DFT results

Formula, Space group, lab value, Functional, K0 [GPa]
Mg2CdZn2O5, Imm2, -, MACE-MPA-0 (machine-learned potential), 110
NiZrSi2, Pmn21, -, MACE-MPA-0 (machine-learned potential), 149
zinc-blende aluminum arsenide, -, bulk modulus = 77 GPa (zincblende), LDA, 75
In3PAsSb, P3m1, -, MACE-MPA-0 (machine-learned potential), 49
rock-salt ZrN, Fm-3m, bulk modulus = 248 GPa, GGA-PBEsol, 271
Ga2Ba, P4/nmm, -, PET-OMAD-S (machine-learned potential), 24
GaBP2, P-4m2, -, GGA-PBEsol, 117
TeMoO6, P4/mmm, -, PET-MAD-S 1.6 (machine-learned potential), 201
Cu3AgCo2, Pm, -, MACE-MPA-0 (machine-learned potential), 135
NbTaSb2, Imm2, -, LDA, 150
Ti3Si3N8, P-6, -, PET-OMAD-S+D3(BJ) (machine-learned potential), 177
Nb3WO8, Pmmm, -, PET-OMat-S (machine-learned potential), 229
Sn2GaCuO6, R3, -, SevenNet-0 (machine-learned potential), 143
TiHfSr2O6, P4/m, -, MACE-MPA-0 (machine-learned potential), 163
RbCs2F3, I4/mmm, -, GGA-PBE, 21
SnCdSTe, R3m, -, PET-OMat-S (machine-learned potential), 23